Computed values

DFT-PBEsol run on MoMnFeGa (space group F-43m), Ge substituting for Ga, 1 in 8 finished: DOS within ~0.4 eV of EF = 0.569 states/eV per atom
HSE12s run on LaFeSi2 (space group Cmcm), (001) surface, 10.0 Å film finished: DOS within ~0.2 eV of EF = 0.291 states/eV per atom, spin polarisation of the electronic states near the Fermi level = 33.65 %, maximum site-projected spin moment = 3.055 μB
PET-OMAD-S (machine-learned potential) run on Ta3Mo(010) slab (space group P21/m, no. 11), 9.2 Å thick film finished: E_surf = 2.73 J m-2
HSE12 run on ferrosoferric oxide (space group I41/amd, no. 141) finished: maximum site-projected spin moment = 4.084 μB [experimental value: Fe3O4 (Fd-3m): ordered moment 3.6 μB (single crystal, for Fe, 298 K, B (octahedral) site, possibly 1.2% Ti, room temperature uncertain)]
DFT-r2SCAN run on Pd3TeS2 (space group R32) finished: DOS within ~0.4 eV of EF = 0.553 states/eV per atom
DFT-PBEsol run on 21R-silicon carbide (space group R3m, no. 160), substitutional selenium impurity at the silicon site (site 1 of 7), doped with 14.3% selenium (remark: doubtful: the cell isn't fully relaxed) finished: M_tot per cell = 0.151 μB, maximum site-projected spin moment = 0.074 μB
DFT-HSE06 run on Sc5As4Se(110) slab (space group I4/m, no. 87), 6.0 Å thick film finished: DOS within ~0.2 eV of EF = 0.333 states/eV per atom
DFT-r2SCAN run on ordered Mg0.4Cd0.6Se0.4Te0.6(100) slab (space group I-4m2, no. 119), 6.7 Å thick film finished: electron affinity (EA) = 3.73 eV
r²SCAN+SOC run on Ca2Pt3Zn (space group R-3m), neutral H interstitial, 24-atom cell finished: DOS within ~0.4 eV of EF = 0.336 states/eV per atom
DFT-PBEsol run on MgAgCuIn(110) slab (space group F-43m, no. 216), 6.9 Å thick film (remark: doubtful: the cells may differ in a second way, such as a distortion that only some of them made, so their differences needn't come from the stated change) finished: E_surf = 0.89 J m-2
DFT-HSE06 run on VNbO4 (space group Pmma, no. 51) finished: maximum site-projected spin moment = 1.515 μB
GW (G0W0@r²SCAN) run on ordered Cd0.6Zn0.4Se0.4Te0.6 (space group Cm, no. 8), substitutional mercury impurity at the cadmium site (next to 4 Se), 1 out of 9 finished: calculated largest Eg near the Fermi energy = 1.183 eV, calculated energy gap between occupied and unoccupied states = 1.183 eV
vdW-DF3-opt2 run on CdSbSe2I (space group C2/m) finished: calculated largest Eg near the Fermi energy = 1.019 eV, calculated energy gap between occupied and unoccupied states = 1.019 eV
DFT-PBEsol run on HfTiBi(001) slab (space group Pnma, no. 62), 9.1 Å thick film finished: E_surf = 1.37 J m-2
rVV10 run on AuNbS3 (space group P21/m, no. 11) finished: formation energy per atom = -0.71 eV/atom
DFT-r2SCAN run on Ta5Mo3 (space group P4/mmm, no. 123), neutral molybdenum monovacancy (site 1 of 2), 32-atom host supercell finished: average outward relaxation of the first-neighbor shell around the defect = -0.014 angstrom, maximum host-atom displacement Δr_max = 0.019 angstrom
DFT-PBEsol run on In5N2As3 (space group Cm), Si substituting for N, 1 in 6 finished: DOS within ~0.4 eV of EF = 0.194 states/eV per atom
DFT-PBEsol run on HfTi4MoSi4 (space group P4/m, no. 83) finished: calculated energy band gap = 0.00 eV
DFT-PBEsol run on Ta6AlGe (space group Pm-3, no. 200), substitutional arsenic impurity at the germanium site, 1 out of 4 finished: energy of substitution = -0.11 eV
DFT-r2SCAN run on SrPtIn (space group P31m) finished: cell parameter a = 7.669 angstrom, lattice parameter c = 4.318 angstrom
PET-OMAD-S (machine-learned potential) run on Hf2Pd9Sn (space group P4/mmm, no. 123), neutral hafnium-on-palladium antisite defect (site 4 of 4), 24-atom supercell, elemental reference states finished: formation energy E_f = 0.76 eV
MACE-MPA-0 (machine-learned potential) run on Ca3In4Ge2 (space group P31m, no. 157), neutral germanium self-interstitial, 27-atom supercell, elemental reference states finished: formation energy E_f = 1.51 eV
DFT-r2SCAN run on SrCaPd4Sn2 (space group P-6m2), Ga substituting for Sn, 1 in 8 finished: cell parameter a = 4.566 angstrom, lattice parameter c = 9.796 angstrom, average bond length at the dopant site (6 nearest neighbors) = 2.635 angstrom, change in cell volume per atom = -1.145 %
DFT-r2SCAN run on Hf4Ir3Cu (space group Pmm2, no. 25) finished: DOS within ~0.4 eV of EF = 0.570 states/eV per atom
DFT-HSE06 run on La2Sc2Ge2N(100) slab (space group I4/mmm, no. 139), 6.5 Å thick film (remark: doubtful: it includes the strain energy of another functional's geometry) finished: E_surf = 1.46 J m-2
DFT-PBEsol run on RhNi3Al4 (space group P4/mmm) finished: average volume per atom = 12.1 Å3/atom
DFT-r2SCAN run on ordered Mg0.5Cd0.5S0.5Se0.5 (space group Pmc21, no. 26) finished: average volume per atom = 25.7 Å3/atom
DFT (LDA) run on La8AsSe4S3 (space group R-3m, no. 166) finished: DOS within ~0.4 eV of EF = 0.539 states/eV per atom
MACE-MPA-0+D3(BJ) (machine-learned potential) run on LiZnCl3 (space group C2/m, no. 12), atomically thin sheet, 1 ML finished: formation energy per atom = -1.56 eV/atom
EAM (force field) run on MoCo3Al2 (space group P4/mmm, no. 123) (remark: doubtful: it relaxed to a cell whose proportions differ from the given one's by over 8%) finished: arithmetic mean of the Voigt and Reuss shear moduli = 35.45 GPa, Hill-averaged Young's modulus = 96.40 GPa, C11 = 181.3 GPa, C12 = 69.79 GPa, C13 = 109.5 GPa, C33 = 112.2 GPa
DFT-r2SCAN run on Hf8Si(100) slab (space group I4/mmm, no. 139), 18.6 Å thick film finished: average nearest-neighbor distance = 2.986 angstrom, slab thickness between the outermost nuclei = 16.94 angstrom, minimum atomic pair distance r_min = 2.744 angstrom
DFT-HSE06 run on HfNb2TiO8 (space group Pm), N substituting for O (site 4 of 8), 1 in 16 finished: DOS within ~0.4 eV of EF = 0.118 states/eV per atom